Computed values

harmonic transition-state theory on r2SCAN+rVV10//rev-vdW-DF2 gives the reaction Hf(NH3)Cp2Cl* → Hf(HCl)(NH2)Cp2* on Hf/N-terminated HfN(100) (remark: the same calculation in rev-vdW-DF2 missed its lab check on barriers; only an estimate, as no saddle converged; a reactant or product has no intact minimum) a decadic logarithm of the forward rate coefficient in s⁻¹ at 200 °C of -9.3, a decadic logarithm of the forward rate coefficient in s⁻¹ at 300 °C of -5.2 and a decadic logarithm of the forward rate coefficient in s⁻¹ at 400 °C of -2.4.
hybrid DFT (HSE06) gives W on In's site in InAlP2 (P-4m2) an emission bandwidth at 300 K for hole capture by a center of charge 0 of 0.27 eV.
PBE0-D3(BJ)//ωB97X-D3(BJ) gives IrF₆ + PH₃ → Ir(PH₂)F₅ + HF (gas-phase protonolysis) (remark: the same calculation in ωB97M-V missed its lab check on activation energies; strong spin-orbit coupling is left out) a H(TS) − H(separated reactants) at 298 K, quartet path, step 1 of 2 of -29.0 kJ mol⁻¹.
r2SCAN+rVV10 gives the reaction OH* + H2O2 → OOH* + H2O (surface group's replacement) on amorphous InGaZnO₄ with a surface OH density of 6.9 nm⁻² (1.16 nm² surface cell) (remark: one patch of a glass that a learned potential made; charges from the smooth valence density) a Bader atomic charge on the reacting Ga centre at the saddle point of 1.92 e.
hybrid DFT (HSE06) predicts that S_O-W_Hf in monoclinic HfO₂ (charge +1, spin 1/2, on the O site with 4 Hf at a mean 2.20 Å, about C1 symmetry, nucleus: O with 1 W at 1.95 Å and 2 Hf at 2.10 Å, 1.95 Å from the atom with the most spin) has a ¹⁷O HFC principal value Aii (lowest in magnitude) of 4.51 MHz, a principal component of A(¹⁷O) with the second-largest magnitude of 6.62 MHz, a largest-magnitude principal value of the ¹⁷O hyperfine tensor of -11.0 MHz and a core-polarization contribution to the ¹⁷O isotropic hyperfine coupling constant of 2.44 MHz.
PBEsol on r2SCAN geometries gives the point defect Rh_C in Ta₂C (No. 164) (element-rich limits at μi = μi(pure element) or where a vacancy formation energy reaches zero, other compounds neglected) (remark: not checked against measurements) a solution energy of Rh under Ta-rich conditions, relative to bulk Rh of 4.32 eV and a solution energy of Rh under C-rich conditions, relative to bulk Rh of 6.32 eV.
r2SCAN+rVV10 gives the etch step CH3F(g) → CH3 (on 3 Nb) + F (on 3 Nb) (CH3F breaking its C-F bond) on clean Nb(110) surface (surface unit cell of 1.23 nm²) (remark: not checked against measurements) an adsorption energy of the unreacted molecule (negative = exothermic) of -0.43 eV and a ΔE_rxn (separated reactants → product) of -3.86 eV.
r2SCAN-D4//ωB97X-D3(BJ) gives the gas-phase ion-pair formation e⁻ + VEt4 → VEt3⁺ (rearranged) + C2H5⁻ + e⁻ (remark: not checked against measurements) a reaction threshold energy from thermochemistry at 0 K of 8.46 eV.
r2SCAN+rVV10 gives a shorted capacitor of polar (Pca21) Hf0.5Zr0.5O2 (001) between Si-ended CoSi2(001) electrodes (8 cation planes thick, ordered alloy, fluorite-type CoSi2 strained to fit the film, abrupt single-domain model, polarization counted from cubic fluorite, with 1/2 N added for each outermost cation at its top interface, polarized toward the top interface) (remark: not checked against measurements; the electrode is strained by up to 5.1%; includes any change in the interface's reconstruction) an energy change on adding nitrogen to the stoichiometric interface from N₂ at 0 K, no correction applied of -0.93 eV per N added.
LAK on r2SCAN geometries predicts that a Ga atom (bonded to 5 O at 1.89 to 2.16 Å) in Ga₂O₃ in the amorphous state (pristine, quenched model 5) (remark: such values missed their lab check; a learned potential made the glass) has a NQCC C_Q for Ga-71 of 8.3 MHz.
HSE06-D3(BJ)//r2SCAN+rVV10 predicts that the etch step HF(g) → F (on 1 Ge) + H (on 1 O) (HF splitting its H-F bond, starting over Ge and O) on pristine rutile GeO₂(110) (1.07 nm² supercell) (remark: sensitive to the slab's thickness) has a computed HOMO–LUMO gap of the thin slab before the step, including surface states of 3.49 eV, a highest occupied level of the slab relative to the vacuum level before reaction of -9.17 eV, a position of the slab's lowest empty level prior to reaction, with the vacuum level set to zero of -5.68 eV and a computed thin-slab band gap including surface states with the products adsorbed of 3.54 eV.
transition-state theory with Eckart tunneling on PBE0-D3(BJ)//ωB97X-D3(BJ) gives the gas-phase protolysis Pt(MeCp)(CH3)2(NH2) + NH3 → Pt(MeCp)(CH3)(NH2)2 + CH4 (remark: the same calculation in ωB97M-V missed its lab check on rates) a base-10 logarithm of the limiting high-pressure rate constant k∞ in cm³ molecule⁻¹ s⁻¹ at 100 °C of -36.7, a base-10 logarithm of the limiting high-pressure rate constant k∞ in cm³ molecule⁻¹ s⁻¹ at 200 °C of -32.0, a base-10 logarithm of the limiting high-pressure rate constant k∞ in cm³ molecule⁻¹ s⁻¹ at 300 °C of -28.8 and a base-10 logarithm of the limiting high-pressure rate constant k∞ in cm³ molecule⁻¹ s⁻¹ at 400 °C of -26.5.
LAK on r2SCAN geometries predicts that an In atom (neighbours O at 2.03, 2.10 and 2.14 Å; nearest metal In at 3.08 Å; 2.28 Å from the defect) with the most spin in its sphere at an O vacancy holding one H (charge 0; as H on metal; the missing O was bonded to 3 In; nearest metals In at 1.8 Å, In at 2.3 Å, In at 2.3 Å, Zn at 3.1 Å and In at 3.5 Å) in amorphous In-Zn oxide (In:Zn = 2:1) (remark: not checked against measurements; a learned potential made the glass; it may ionize in a larger cell; the isotropic part lacks core polarization; this form is never the stable one in HSE06) has a ¹¹⁵In Fermi contact hyperfine coupling of 2373 MHz, a ¹¹⁵In HFCC (smallest-magnitude principal component) of 2298 MHz, a ¹¹⁵In A-tensor principal value (middle by absolute value) of 2300 MHz and a ¹¹⁵In hyperfine coupling tensor principal component (largest in magnitude) of 2522 MHz.
r2SCAN with half a core hole predicts that an O atom (neighbours Ga at 1.98 Å (which has 4 O), In at 2.15 Å (5 O), In at 2.22 Å (5 O), In at 2.27 Å (5 O); 2.7 Å from the defect) at an O vacancy (charge 0; the missing O was bonded to 4 In; nearest metals In at 1.5 Å, In at 2.2 Å, In at 2.2 Å, In at 2.5 Å and In at 3.7 Å) in amorphous ternary oxide containing indium and gallium in a mole ratio of 3 to 1 (broadened by 1 eV, energy scale aligned to the experimental peak of ZnO) (remark: not checked against measurements; a learned potential made the glass) has an O K-edge σ_abs at peak 1 of 2 of 0.86 Mb and an O K-edge XAS intensity at the top of peak 2 of 2 (as a cross section) of 1.05 Mb.
DFT-PBEsol predicts that the band of the bend of GeH bonded to three Ge (2 modes per cell) at the reacting site before the step Ge-H* + Hf(NEtMe)4 → Ge-NEtMe* + HfH(NEtMe)3 on H-terminated Ge(100)-(2×1) (one H per dimer atom) (1.3 nm² supercell) has a harmonic band position averaged over modes with intensities as weights of 527 cm-1.
DD-PBE0 on HSE06 geometries gives Co on Hf's site in HfZrO4 (Pc) (polar orthorhombic phase, Hf and Zr in alternate (001) planes, charge 0, spin 5/2, about C1 symmetry, nucleus: Co with 6 O at 1.96 to 2.09 Å, part of the defect and with the most spin) (remark: not checked against measurements; a lower, rearranged state exists) an e²Qq/h (⁵⁹Co) of 190 MHz.